Formula, Symmetry, Case, Method, Theoretical band gap [eV]
Al3PAs2, P3m1, -, GW (G0W0@PBE), 2.02
Ba2SeS, P4/mmm, -, GW (G0W0@LDA), 3.07
Ti7C2N5, C2/m, "C2/m-type order, 52% pairs of dissimilar atoms", r2SCAN, 0.00
CdLaScO4, I4mm, -, PBEsol, 0.89
Pb2AlSbO6, P4/mmm, -, HSE06@PBE, 2.23
SnPt2Sb2Te6, R3m, "-3% biaxial strain parallel to (0001), zero out-of-plane strain", rev-vdW-DF2, 0.00
Mg2CdHgTe4, Cm, (010) plane strained biaxially by +2%, revPBE+D3(BJ), 0.96
NiCuAl3, P3m1, at p = 5 GPa, PBE, 0.00